formula & system & theory & remark & result \\
\hline
antiparallel HfSe$_{2}$ homobilayer with the stacking sequence AbC AcB & ε$_{xx}$ = ε$_{yy}$ = -2%, atomic planes listed from the bottom, A/B/C for anions and a/b/c for cations & rev-vdW-DF2 & not checked against measurements; rough, as the gap is nearly or fully closed; sensitive to the choice of valence shells & interlayer spacing between the facing atomic planes 3.104 Å \\
bilayer of WSSe (S-W-Se from the bottom) on MoSSe (S-Mo-Se from the bottom) in AbA BcB stacking & sites labeled bottom to top, uppercase for anions and lowercase for cations, strained to the same lattice parameter & optB86b-vdW & not checked against measurements; sensitive to the choice of valence shells & interlayer spacing between the facing atomic planes 3.102 Å \\
antiparallel ZrSe$_{2}$ homobilayer with the stacking sequence AbC AcB & ε$_{xx}$ = ε$_{yy}$ = -2%, atomic planes listed from the bottom, A/B/C for anions and a/b/c for cations & r2SCAN+rVV10 & not checked against measurements & interlayer spacing between the facing atomic planes 3.163 Å; electrostatic potential step (vacuum above minus below) 77.9 mV; interlayer shear mode of rigid layers 13.3 cm-1; interlayer breathing mode of rigid layers 31.0 cm-1; mean electrostatic potential at the upper layer's atoms minus the lower's 66.4 mV; electron transfer from the lower layer to the upper -1.85 ×10¹² cm⁻² \\
a parallel bilayer of MoS2 in AbA BcB stacking & at +2% biaxial strain, sites lettered from the bottom, anions in capitals & rev-vdW-DF2 & not checked against measurements; sensitive to the choice of valence shells & interlayer spacing between the facing atomic planes 2.988 Å \\